Calculations on an O atom (bonded to 3 Zn; to 4 Zn without the defect; 3.17 Å from the defect) at an O vacancy (charge 0; the missing O was bonded to 1 Ga and 3 Zn; nearest metals Zn at 1.5 Å, Ga at 1.7 Å, Zn at 2.0 Å, Zn at 3.1 Å and Zn at 3.2 Å) in amorphous GaZnO_x (Ga/Zn = 1/2) with LAK on r2SCAN geometries (remark: such values missed their lab check; a learned potential made the glass; the sign means little, as η is near 1) yield a ¹⁷O NMR quadrupolar coupling parameter C_Q of -3.84 MHz.
With PBEsol ΔSCF on r2SCAN+rVV10 geometries, we obtain for a surface Mo atom (bonded to H and 10 Mo; level with the adsorbate-free surface's top heavy atom; one of 2 alike) beside reacted SiH3(NiPr2) (split into C6H16NSi (on Mo) and H (on Mo)) on adsorbate-free Mo(110) (at a coverage of 0.89/nm²) (remark: its lab check passed, but had no case like this; other products may be lower) a Mo 3d5/2 core-electron binding energy (CEBE) from E$_{F}$ on a scale anchored to one measured line of 227.70 eV and a Mo 3d5/2 binding energy shift relative to the substrate peak of -0.20 eV.
With r2SCAN-D4//ωB97X-D3(BJ), we obtain for the reaction RuI(CO)$_{3}$(g) → Ru(CO)$_{3}$(g) + I(g) (remark: not checked against measurements) a 0 K bond dissociation energy of 2.47 eV.
Calculations on Te-substituted Pca2₁ Hf$_{0.5}$Zr$_{0.5}$O$_{2}$, 6.25% of cation sites (fully relaxed, single Hf$_{15}$Zr$_{15}$Te$_{2}$O$_{64}$ SQS) with hybrid DFT (HSE06) (remark: not checked against measurements) yield a unit-cell dimension a of 5.281 Å, a b-axis lattice constant of 5.063 Å and a lattice parameter c of 5.084 Å.